First-principles data

With r²SCAN+U, we obtain for NiMnRuO₄ (space group Imma) a maximum on-site magnetic moment of 3.99 μ_B, a volume magnetization μ_0M of 0.74 T and a lowest energy among non-FM spin configurations, referenced to FM of -109 meV per magnetic atom.

With r²SCAN+rVV10, we obtain for Cr2SiOSe4 (space group R3m) a maximum on-site magnetic moment of 2.99 μ_B, a volume magnetization μ_0M of 0.08 T and a lowest energy among non-FM spin configurations, referenced to FM of -3 meV per magnetic atom.

With PBEsol, we obtain for NbMnC (space group P4/nmm) a maximum on-site magnetic moment of 1.50 μ_B, a volume magnetization μ_0M of 0.00 T, a magnitude of the spin polarization at the Fermi level of 0.00 % and a lowest energy among non-FM spin configurations, referenced to FM of -34 meV per magnetic atom.

Calculations on TiV3N4 (space group Cmmm) with r2SCAN yield a maximum on-site magnetic moment of 1.34 μ_B, a volume magnetization μ_0M of 0.00 T and a magnitude of the spin polarization at the Fermi level of 0.00 %.

With r2SCAN, we obtain for CaCu₂Co₂AuGe₂O₁₂ (space group Pnnn) a maximum on-site magnetic moment of 0.60 μ_B, a volume magnetization μ_0M of 0.06 T and a lowest energy among non-FM spin configurations, referenced to FM of 27 meV per magnetic atom.

Calculations on La₃RuPb (space group Cmcm) with r2SCAN yield a maximum on-site magnetic moment of 0.06 μ_B, a volume magnetization μ_0M of 0.04 T and a magnitude of the spin polarization at the Fermi level of 20 %.

With r2SCAN, we obtain for Ce₂Fe₆Be₁₁ (space group R-3m) a maximum on-site magnetic moment of 2.35 μ_B, a volume magnetization μ_0M of 0.00 T and a magnitude of the spin polarization at the Fermi level of 0.00 %.

Calculations on Li₅V₃O₆F₂ (space group Pmma) with r²SCAN+U (remark: the magnetic order is undecided) yield a maximum on-site magnetic moment of 1.49 μ_B, a volume magnetization μ_0M of 0.17 T and a lowest energy among non-FM spin configurations, referenced to FM of -43 meV per magnetic atom.